DFT results

r2SCAN run on Pd3NiZrHf2As4 (space group No. 6) finished: resistivity × MFP, worst axis = 297 ×10⁻¹⁶ Ω m²
r2SCAN run on CoRhTe4 (space group P21/c) finished: resistivity × MFP, worst axis = 98.2 ×10⁻¹⁶ Ω m², spin polarisation of the current = 46 %
r2SCAN run on Ir5NbZr6 (space group No. 65) finished: resistivity × MFP, worst axis = 16.4 ×10⁻¹⁶ Ω m²
r2SCAN run on Y2RhIrSi2 (space group Pmc21) finished: resistivity × MFP, worst axis = 33.7 ×10⁻¹⁶ Ω m²
r2SCAN run on LaFe6Al6 (space group Immm) finished: resistivity × MFP, worst axis = 28.2 ×10⁻¹⁶ Ω m², spin polarisation of the current = 48 %
r2SCAN run on GaCu4Eu (space group No. 65) finished: resistivity × MFP, worst axis = 16.2 ×10⁻¹⁶ Ω m²
r2SCAN run on SnNiPt2 (space group No. 139) finished: resistivity × MFP, worst axis = 24.1 ×10⁻¹⁶ Ω m²
r2SCAN run on Ba2Au7Ge (space group P-4m2) finished: resistivity × MFP, worst axis = 78.4 ×10⁻¹⁶ Ω m²
r2SCAN run on Pd4SrAs6 (space group No. 15) finished: resistivity × MFP, worst axis = 780 ×10⁻¹⁶ Ω m²
r2SCAN run on InLa5Ge2 (space group No. 140) finished: resistivity × MFP, worst axis = 54.8 ×10⁻¹⁶ Ω m², spin polarisation of the current = 11 %
r2SCAN run on TiCu5Ga2 (space group P4/mmm) finished: resistivity × MFP, worst axis = 16.5 ×10⁻¹⁶ Ω m²
r2SCAN run on FeRhAs (space group P21/m) finished: resistivity × MFP, worst axis = 54.5 ×10⁻¹⁶ Ω m²